{"compound": "4H-SiC", "system": "Cl-on-C substitution paired with a Sc-on-Si substitution, 4H structure, defect charge +1, electron spin 1/2, C and Si lattice sites both quasicubic, nearly Cs-symmetric", "method": "HSE06 hybrid DFT", "total spin-up minus spin-down population of the C atoms [electrons]": 0.25, "total spin-up minus spin-down population of the Cl atoms [electrons]": 0.02, "total spin-up minus spin-down population of the Sc atoms [electrons]": 0.00, "total spin-up minus spin-down population of the Si atoms [electrons]": 0.72}
{"compound": "diamond (C)", "system": "substitutional Mo, q = +1, S = 1/2, approximately C_2v symmetry", "method": "r2SCAN on HSE06 geometries", "total spin-up minus spin-down population of the C atoms [electrons]": 0.26, "total spin-up minus spin-down population of the Mo atoms [electrons]": 0.74}